First-principles data

HfFeIrGa [F-43m] by PET-OMat-S (machine-learned potential) → speed of sound (longitudinal, polycrystalline) 4.702 km/s, transverse acoustic velocity vT in polycrystalline form 2.511 km/s, Debye temperature from elastic constants 340.0 K
ScTiAu2 [P2/m], 2 + 2 superlattice by PBEsol → speed of sound (longitudinal, polycrystalline) 3.847 km/s, transverse acoustic velocity vT in polycrystalline form 1.628 km/s, Debye temperature from elastic constants 210.6 K
Gd4BiSbO4 [P4/mmm], 1 + 1 superlattice by r2SCAN → speed of sound (longitudinal, polycrystalline) 3.809 km/s, transverse acoustic velocity vT in polycrystalline form 2.049 km/s, Debye temperature from elastic constants 248.6 K
MgNbCo2 [Fm-3m] by MACE-MPA-0 (machine-learned potential) → speed of sound (longitudinal, polycrystalline) 6.039 km/s, transverse acoustic velocity vT in polycrystalline form 3.212 km/s, Debye temperature from elastic constants 444.4 K